Computed values

Calculations on Be₂Ru in P6₃/mmc, no. 194 with r2SCAN yield an electrons per atom (filled shells, Ru 4d) of 7.1 and a band centre from the Fermi level (filled shells, Ru 4d) of -3.19 eV. Calculations on Co₃Sn₅Y₂ in Cmc2₁, no. 36 with r2SCAN yield a mean Bader charge (Y) of 1.60 e, a mean Bader charge (Co) of -0.67 e and a mean Bader charge (Sn) of -0.24 e. With r2SCAN, we obtain for As₄MgRh₆ in P6̄m2, no. 187 an absorption of a small sphere in water (400 to 700 nm) of 13 μm²/μm³ and an absorption of a small sphere in water (700 to 1350 nm) of 5.5 μm²/μm³. With r2SCAN, we obtain for Al₂CrNi₉ in P4/mmm, no. 123 a field gradient Vzz (Cr) of 1.03 ×10²¹ V/m², a field gradient's asymmetry (Cr) of 0.00, a quadrupole coupling size (Cr) of 3.75 MHz, a highest NQR line (Cr) of 1.87 MHz and a field gradient Vzz (Al) of -0.04 ×10²¹ V/m². Calculations on CdMgSe₂ in P3m1, no. 156 with r2SCAN+rVV10 yield a mean Bader basin volume (Mg) of 6.5 Å³, a mean Bader basin volume (Cd) of 21.5 Å³ and a mean Bader basin volume (Se) of 35.1 Å³. Calculations on K₂O₈RbV₂Yb in P3̄m1, no. 164 with r2SCAN yield a magnetisation of 0.051 T. With r2SCAN+rVV10, we obtain for FrLiMnSe₂ in I4̄m2, no. 119 a theoretical least direct gap of 2.55 eV and a theoretical band gap with spin-orbit coupling of 2.31 eV. With r2SCAN+U+rVV10, we obtain for AgCl₈Fe₂Rb in C2/m, no. 12 a Curie Weiss temperature of -31 K. With HSE06, we obtain for Pb₂PoS in R3̄m, no. 166 a theoretical band gap of 0.68 eV. Calculations on Cl₆Mn₂Sr in P3̄1m, no. 162 with r2SCAN+U+rVV10 shifted to the HSE06 gap yield a refractive index at 589 nm (across c) of 1.78 and a refractive index at 589 nm (along c) of 1.77. With r2SCAN, we obtain for CoSi64 in P-43m a hydrostatic bulk modulus of 97.4 GPa. With r2SCAN+U, we obtain for Cl₇CsPu₂ in Cmmm, no. 65 a mean Bader charge (Cs) of 0.92 e, a mean Bader charge (Pu) of 2.09 e and a mean Bader charge (Cl) of -0.73 e. Calculations on CuFe₂O₁₀P₂ in P2₁/c, no. 14 with r2SCAN+U yield a states at the Fermi level of 0.17 per eV per atom. Calculations on Co₂SnY₂ in C2/c, no. 15 with r2SCAN yield an electrons per atom (filled shells, Sn 5p) of 3.2 and a band centre from the Fermi level (filled shells, Sn 5p) of -2.73 eV. Calculations on C10H10N2NaO4ReS2 in P-1 with r2SCAN+rVV10 yield a mean Bader charge (Na) of 0.90 e, a mean Bader charge (Re) of 1.95 e, a mean Bader charge (C) of 0.32 e, a mean Bader charge (O) of -1.16 e, a mean Bader charge (N) of -1.27 e and a mean Bader charge (H) of 0.18 e. Calculations on CuGaSrZn in R3m, no. 160 with r2SCAN yield a permittivity at 633 nm (ε1) of -4.6 and a permittivity at 633 nm (ε2) of 7.2. Calculations on C₄H₆B₁₂Cs₂I₁₂N₂ in C2/m, no. 12 with r2SCAN+rVV10 yield an electrons per atom (filled shells, N 2p) of 3.6, a band centre from the valence band top (filled shells, N 2p) of -3.59 eV, an electrons per atom (filled shells, H 1s) of 0.6, a band centre from the valence band top (filled shells, H 1s) of -5.84 eV, an electrons per atom (filled shells, I 5p) of 5.1 and a band centre from the valence band top (filled shells, I 5p) of -1.58 eV. Calculations on Al₂InPd₉ in P4/mmm, no. 123 with r2SCAN yield a nearest neighbours (Pd–Al) of 2.71 Å, a nearest neighbours (Pd–Pd) of 2.72 Å and a nearest neighbours (Pd–In) of 2.77 Å. With r2SCAN+U+rVV10, we obtain for Cl₅MnTl₂ in Cm, no. 8 a nearest neighbours (Mn–Cl) of 2.30 Å and a nearest neighbours (Tl–Cl) of 3.18 Å. With r2SCAN+rVV10, we obtain for C7H8ClCuN3O2 in P-1 a mean Bader charge (Cu) of 1.12 e, a mean Bader charge (C) of 0.67 e, a mean Bader charge (O) of -1.25 e, a mean Bader charge (N) of -1.30 e, a mean Bader charge (H) of 0.15 e and a mean Bader charge (Cl) of -0.65 e. With r2SCAN+rVV10, we obtain for Ag2MnP2S6 in C2/c an elastic constant (C44) of 6.9 GPa, an elastic constant (C55) of 8.3 GPa, an elastic constant (C66) of 31.1 GPa, an elastic constant (C15) of -0.6 GPa, an elastic constant (C25) of 0.1 GPa and an elastic constant (C35) of 1.0 GPa. With r2SCAN, we obtain for Al₂Ca₃Pd₅ in P4/mbm, no. 127 a states at the Fermi level of 0.48 per eV per atom. With r2SCAN+U, we obtain for Ba3Fe(BO3)3 in R-3 a quadrupole coupling size (B) of 2.64 MHz and a highest NQR line (B) of 1.32 MHz. Calculations on BaZn3In2O7 in P63mc with r2SCAN yield a field gradient Vzz (Ba) of -2.68 ×10²¹ V/m², a field gradient's asymmetry (Ba) of 0.00, a quadrupole coupling size (Ba) of 15.3 MHz, a highest NQR line (Ba) of 7.64 MHz, a field gradient Vzz (Zn) of -4.17 ×10²¹ V/m² and a field gradient's asymmetry (Zn) of 0.94.